Computed values

We ran RPBE on ZnN2 in I4/mmm and found that its density of states within about 0.2 eV of the Fermi energy is 0.620 states/eV per atom and its average vF is 5.017 10⁵ m/s.
When AlCr2VO6 in R3, No. 146 (+1% biaxial strain in the (0001) plane) is calculated with PBE (remark: not the ground state), the maximum local spin moment is 2.455 μB, the E_strained − E_unstrained is 2.324 meV per atom and the mean in-plane normal stress in the tension-positive convention is 3.784 GPa.
We ran Tersoff (force field) on SiGe in Pmma, No. 51 (-1.2% biaxial strain in the (100) plane) and found that its atomic volume is 20.9 A^3/atom.
We ran PBEsol on ZrCu in R-3m, No. 166 and found that its heat of formation is 0.19 eV atom⁻¹.